DFT results

Formula  Symmetry  Method  Remark  ΔE_mix vs. C2/m Y2Si2O7 and C2/m Y2Ge2O7 [meV per atom]
Y2SiGeO7  Cm  DFT-r2SCAN  doubtful: it includes the strain energy of another functional's geometry  5.819